Calculated properties

At the r2SCAN meta-GGA level, an In atom (bonded to 5 O; to 4 O without the defect; 1.99 Å from the defect) at an O vacancy (charge +2; the missing O was bonded to 1 In and 2 Ga; nearest metals Ga at 1.9 Å, In at 2.0 Å, Ga at 2.2 Å, In at 2.9 Å and Ga at 3.6 Å) in amorphous In-Ga-Zn-O (In:Ga:Zn = 2:3:1) (remark: not checked against measurements; a learned potential made the glass; includes a lasting rearrangement of the glass; without the cell's charged background, about 0.2 eV higher per unit of positive charge; with the core hole its sign may differ) shows an initial-state In 1s binding-energy shift (relative to its element's mean in the defect-free film) of 0.39 eV and an initial-state In 1s binding-energy shift (relative to the same atom without the defect) of 0.29 eV.
According to DFT (PBEsol), tetragonal P42/nmc Hf₀.₂₅Zr₀.₇₅O₂ with La substituting 12.5% of the cation sites and charge-compensating vacancies on 3.12% of the O sites (zero external stress, random alloy modelled by one Zr₂₁Hf₇La₄O₆₂ SQS) (remark: not checked against measurements; the tetragonal cell is distorted, and is tetragonal only on average) has a shortest edge of the pseudocubic cell of 5.153 Å, a middle edge of the pseudocubic cell of 5.164 Å and a longest edge of the pseudocubic cell of 5.169 Å.
According to r2SCAN+rVV10, the band of the up-and-down vibration of H bonded to three Rh (one mode per cell) at the reacting site before the step NMe2* + H* → HNMe2 (earlier: HNMe2 dissociates at a bond to H) on pristine Rh(111) slab (1.0 nm² per periodic cell) (remark: such values missed their lab check in r2SCAN+rVV10) has a harmonic wavenumber of 1129 cm-1 and a harmonic wavenumber with D in place of H of 799 cm-1.
At the HSE06 on r2SCAN geometries level, an O atom (bonded to 2 Ga and 1 Zn; 3.64 Å from the defect) at an O vacancy (charge +2; the missing O was bonded to 3 Ga; nearest metals Ga at 1.6 Å, Ga at 2.2 Å, Ga at 2.6 Å, Ga at 3.3 Å and Ga at 3.4 Å) in amorphous Ga-Zn oxide (Ga:Zn = 5:1) (remark: such values missed their lab check; a learned potential made the glass; includes a lasting rearrangement of the glass) shows a quadrupole coupling C_Q of ¹⁷O of 5.15 MHz.
According to HISS, one F atom replacing one O atom in a-InGaZnO₄ at a reduced density of 5.24 g/cm³ (remark: a learned potential made the glass; not checked against measurements) has a standard deviation over sites of the Fermi level, counted upwards from the conduction band minimum, at which the ion takes two electrons and parts into a neutral O vacancy and a distant ion (charge +1) of 0.22 eV.
According to G0W0@ωB97X-D3(BJ)//ωB97X-D3(BJ), gaseous PdCp(OH) (name: (cyclopentadienyl)(hydroxo)palladium) (remark: not checked against measurements; a ground state's spin is unsure) has a binding energy of occupied level 19 (counted from the highest, with levels of like energy grouped) of 18.5 eV, a binding energy of occupied level 20 (counted from the highest, with levels of like energy grouped) of 23.0 eV, a binding energy of occupied level 21 (counted from the highest, with levels of like energy grouped) of 27.4 eV, a binding energy of occupied level 22 (counted from the highest, with levels of like energy grouped) of 27.6 eV, a binding energy of occupied level 23 (counted from the highest, with levels of like energy grouped) of 28.0 eV and a binding energy of occupied level 24 (counted from the highest, with levels of like energy grouped) of 28.7 eV.
According to transition-state theory on rev-vdW-DF2//r2SCAN+rVV10, the etch step (*Ge)(*GeF)(*Si)SiF → (*Ge)(*Si)SiF2 + *Ge (F moving from its neighbour; once the site has reacted with 1 F2) on bare Si0.5Ge0.5(100), with buckled dimers (p(2×2)) (1.22 nm² cell) (remark: r2SCAN+rVV10 missed its lab check on barriers; one random arrangement of the alloy) has a log10 of the rate constant of crossing the barrier in s⁻¹ (25 °C) of -3.1, a log10 of the rate constant of crossing the barrier in s⁻¹ (250 °C) of 3.8 and a log10 of the rate constant of crossing the barrier in s⁻¹ (600 °C) of 7.4.
According to r2SCAN+rVV10, a Cl atom (bonded to Ga of the surface) of reacted HCl (split into Cl (on Ga) and H (on N)) on clean GaN(101̄0) (surface coverage 1.01 nm⁻²) (remark: other products may be lower) has a bond length Cl-Ga (to the surface) of 2.17 Å and a height above the adsorbate-free surface's top heavy atom of 2.2 Å.
At the ωB97X-D3(BJ) level, the transition state for protolytic elimination of CH₄ from In(CH₃)₃ + CH₃CH(CH₃)OH to form In(CH₃CH(CH₃)O)(CH₃)₂ in the gas phase (on the singlet potential energy surface) shows a H-C distance (forming bond) of 1.44 Å and a H-C Mayer bond order (forming bond) of 0.47.
According to rev-vdW-DF2//r2SCAN+rVV10, the removal of one surface atom as SiI2(g) on initially unpassivated, dimerized silicon (100) in the buckled p(2×2) structure, after adsorbing 13.5 iodine atoms per nm² (1.18 nm² slab cell) (remark: not checked against measurements; a rebuilt layer, which a real surface needn't reach; an upper bound; may include the layer's own relaxation) has a removal energy (at the easiest site found, with any ligands taken from the surface) of 1.08 eV.
At the HSE06 hybrid DFT level, Cd on Ge's site in Ge4Se3S (space group P-1) (an ordered alloy, on the 2i site with 1 S + 2 Se neighbours at a mean 2.53 Å) (remark: a charge may not be stable) shows a transition level above valence band (0/-2) of 1.24 eV and a transition level below conduction band (0/-2) of 0.22 eV.
According to r2SCAN on HSE06 geometries, an interstitial tungsten atom (Wᵢ) in cubic gallium monoarsenide (charge +2, spin 1, about C3v symmetry, nucleus: As with 4 Ga at 2.46 to 2.55 Å and 1 W at 2.85 Å, 2.85 Å from the atom with the most spin, mean of 3 alike) has a quadrupole coupling eQVzz/h of ⁷⁵As of 59.2 MHz and a net spin on the atom (in its Voronoi cell) of 0.022 electrons.
At the r2SCAN meta-GGA level, Cr in the Σ5 (001) twist grain boundary of BCC Mo (solute coverage of one atom per 0.99 nm²) (remark: not checked against measurements) shows a free-surface segregation energy from a substitutional site in bulk Mo (negative if bound) (solute at its most stable site on either fracture surface) of -0.24 eV.
According to r2SCAN+rVV10, one P atom on suspended single-layer 1H-MoS₂ with one upper-face S replaced by O (activated complex for permeation) (remark: bonds of the sheet break open) has a deformation energy of the sheet of 6.52 eV and a net spin moment of 1 μB.
According to TASK, a Si dangling bond (backed by three C) with N in place of the Si near the interface of SiO2 on the polar faces of 4H-SiC (model 3) (0.7 Å into the 4H-SiC from interface 1, the Si face, (0001), of 4H-SiC against SiO2) (remark: one site in one model; shallow levels aren't counted) has a stable charge with the Fermi level at the VBM of 4H-SiC of 1 e and a stable charge with the Fermi level at the CBM of 4H-SiC of -1 e.
At the DFT (PBEsol) level, ruthenium substituted for nickel at the (111) twin boundary in MnP-structured NiSi (boundary loaded with 0.88 solute atoms per nm²) (remark: not checked against measurements) shows a segregation energy from the same sort of site in bulk NiSi (negative if bound) (most stable site) of -0.35 eV.
According to r2SCAN+rVV10, an I atom (bonded to Si, and to Zr of the surface; accepting 2 H bonds from O) of intact adsorbed SiH2I2 on hydroxylated monoclinic ZrO2(-111), with 4.5 bridging OH per nm² (coverage 0.75 per nm²) (remark: at best metastable, as a reacted form is lower; a bond of the surface opens) has a bond length I-Si of 2.80 Å, a bond length I-Zr (to the surface) of 3.25 Å, a shortest hydrogen-bond length from H to its acceptor (accepted from O) of 2.59 Å and a height above the adsorbate-free surface's top heavy atom of 1.5 Å.
According to r2SCAN+rVV10, the polar Pca2₁ phase of ZrO₂ with 6.25 cat.% Lu and compensating vacancies on 1.56% of O sites ((001) film, +2% biaxial strain, Zr₃₀Lu₂O₆₃ SQS cell, homogeneous polarization switching via the tetragonal phase) (remark: the tetragonal structure is no minimum here, so the path may pass by others) has a mean travel of the anions relative to the cations of 0.494 Å and an effective charge of an anion over its travel of -1.88 e.
At the DD-r2SCAN level, the aluminum self-interstitial (Alᵢ) in sapphire (aluminum(III) oxide) (total magnetic moment 1 μB for q = +2 and 0 μB for q = +1) (remark: one charge is never the lowest (negative U); such barriers missed their lab check, and real ones can be far lower) shows a Marcus capture barrier (electron capture at charge +2) of 0.06 eV.
At the r2SCAN+rVV10//rev-vdW-DF2 level, the reaction SiHCl3* → SiHCl2* + Cl* on Si-terminated NbSi2(10-12) precovered with 5.2 I per nm² (1.53 nm² cell) (remark: the same calculation in rev-vdW-DF2 missed its lab check on clean surfaces' barriers; the surface itself rearranges) shows an activation barrier from the adsorbed reactant of 1.71 eV.
According to optB88-vdW//rev-vdW-DF2, Al(CH3)F2 adsorbed on Al-terminated D023-ZrAl3(110) (remark: the same calculation in rev-vdW-DF2 missed its lab check on binding energies) has a harmonic free energy of adsorption at 10 Pa (200 °C) of -0.67 eV, a harmonic free energy of adsorption at 10 Pa (300 °C) of -0.40 eV and a harmonic free energy of adsorption at 10 Pa (400 °C) of -0.13 eV.
According to r2SCAN ΔSCF on HSE06 geometries, an N atom (bonded to 2 Al at 1.83 to 1.99 Å and 2 Ga at 1.90 to 1.91 Å; 4.6 Å from the defect's centre; 1.3 Å into the Al0.25Ga0.75N from the interface at the N face (000-1) of Al0.25Ga0.75N) at an N vacancy (charge +1; 5.8 Å into the Al0.25Ga0.75N from the interface at the N face (000-1) of Al0.25Ga0.75N) in a stack of Si3N4 on the polar faces of Al0.25Ga0.75N (remark: atoms' shifts narrowly missed their lab check; one small model of the interface) has a core-level N 1s binding-energy shift (relative to the same atom without the defect) of 1.20 eV.
At the DFT (PBEsol) level, Au_2 cluster on the clean RuO₂(110) surface (energetically best mounded or standing shape) (remark: the slab's magnetism may be an artefact) shows a shortest Au-Au distance within the cluster of 2.46 Å, a shortest distance to a surface O atom of 2.16 Å, a net Bader charge on the cluster of 0.07 e, a net Hirshfeld spin moment on the cluster of 0.0 μB and an adhesion energy against the free cluster frozen in this shape (positive if bound) of 1.40 eV.
According to rev-vdW-DF2, CH₃CH₂I(ads) → CH₃CHI(ads) + H(ads) on Ru(0001) at a C₂H₅ precoverage of 4.9 nm⁻² (slab cell with a surface area of 1.02 nm²) (remark: this method missed its lab check on clean surfaces' barriers; the layer has a lower arrangement that the search missed; the barrier may be too high, as the path starts above the reactants' lowest state; the layer rearranges into a higher form than its reference, and a lower one may exist; the search may have missed a lower arrangement of the layer; a reactant or product has no intact minimum) has an activation barrier from the adsorbed reactant of 1.46 eV and an energy of the transition state relative to the gas-phase reactant of 0.62 eV.
According to r2SCAN meta-GGA, nickel disilicide (space group Fm3̄m, #225) (fluorite structure, uniaxial tension along [111], all other stress components relaxed) has a volume change (at 15% tensile strain) of 7.0 %, a volume change (at 17.5% tensile strain) of 8.3 %, a volume change (at 20% tensile strain) of 9.6 %, a volume change (at 22.5% tensile strain) of 10.9 % and a volume change (at 25% tensile strain) of 12.2 %.
According to HISS, a single F-for-O substitution in an amorphous oxide with cation composition In:Ga:Zn = 2:1:1 (O site originally coordinated by Zn (1.97 Å) and three In (2.16, 2.18 and 2.26 Å)) (remark: a learned potential made the glass; not checked against measurements; one site in one model) has a Fermi level, counted upwards from the conduction band minimum, at which the ion takes two electrons and parts into a neutral O vacancy and a distant ion (charge +1) of 0.52 eV.
At the rev-vdW-DF2 level, Cl on IrSi(011) (b < a < c), Si-terminated and precovered with 5.1 F adatoms/nm² (slab cell with a surface area of 1.57 nm²) (remark: this method missed its lab check on clean surfaces) shows an adsorption energy (negative if bound) of -2.84 eV and a change in adsorption energy from the clean surface (positive if weaker) of 0.81 eV.
At the PBEsol on rescaled RPBE geometries level, vacancy-trapped phosphorus in cobalt metal (space group Fm3̄m, #225) (FM spin configuration) (remark: not checked against measurements) shows a log10 of the vacancies per host atom needed to trap half of the P (100 °C) of -60.9, a log10 of the vacancies per host atom needed to trap half of the P (400 °C) of -33.9 and a log10 of the vacancies per host atom needed to trap half of the P (800 °C) of -21.4.
According to rev-vdW-DF2, the band of the skeletal bend at CH bonded to two C and Ru (mixed with the antisymmetric Ru-C stretch of CH bonded to two C and Ru; 2 modes per cell) at the reacting site after the step O-H* + RuCp2 → O-Ru(C5H5)* + CpH on hydroxylated monoclinic HfO₂(1̄11) slab carrying 2.3 bridging and 2.3 terminal OH groups per square nanometer (1.3 nm² per periodic cell) (remark: such values missed their lab check in r2SCAN+rVV10; the product may have lower forms) has a harmonic wavenumber (intensity-weighted mean) of 576 cm-1.
According to r2SCAN + one-dimensional multiphonon theory with HSE06 coupling, titanium at the zinc position (TiZn) in zinc-blende ZnS (space group F4̄3m, #216) (total magnetic moment 0 μB for q = +2 and 1 μB for q = +1) (remark: other routes probably dominate; such values missed their lab check badly, and real capture can be far faster) has a direct multiphonon capture cross-section at 300 K (hole capture at charge +1) of 2.1e-22 cm².
At the PBEsol on rescaled r2SCAN geometries level, I trapped at a vacancy of Ti in TiSi (space group Pnma) (I next to 6 Si and 4 Ti, host Si displaced off the lattice sites) (remark: not checked against measurements; the lowest interstitial has a host atom off its site, which may take a high barrier to reach; in the undisturbed crystal it would dissolve less, bind to vacancies much more strongly and perhaps move faster; the small cell strains the interstitial, raising its energy) shows a binding energy of interstitial I to the vacancy (positive if they attract, without zero-point energy) of 5.37 eV and a binding energy of interstitial I to the vacancy (positive if they attract, with zero-point energy from r2SCAN) of 5.37 eV.
According to harmonic transition-state theory on r2SCAN+rVV10//rev-vdW-DF2, the CH₃OH* → CH₃* + OH* step on acac-precovered Ir(111) (3.1 acac nm⁻²) (1.61 nm² cell, acac: acetylacetonate) (remark: the same calculation in rev-vdW-DF2 missed its lab check on clean surfaces' barriers; the layer has a lower arrangement that the search missed; the search may have missed a lower arrangement of the layer; only an estimate, as no saddle converged) has a log10 of the forward rate constant in s⁻¹ (200 °C) of -2.0, a log10 of the forward rate constant in s⁻¹ (300 °C) of 0.2, a log10 of the forward rate constant in s⁻¹ (400 °C) of 1.8 and a log10 of the reaction probability per collision from the gas (300 °C, if the layer doesn't block it) of -11.3.